aqueous [In(C3H6NO2)(H2O)4]²⁺, octahedral, singlet, ligand bound by 1 amine N and 1 carboxyl O; ligand, in any protonation state: L-alaninate by ωB97M-V/SMD//B3LYP-D4 with no outer waters -> In–ligand Wiberg bond order (carboxyl O donor) 0.40, WBI of the In–N bond to the ligand's amino group 0.39, lowest In–OH2 Wiberg bond index 0.30, highest Wiberg bond index (WBI) between In and a coordinated water molecule 0.32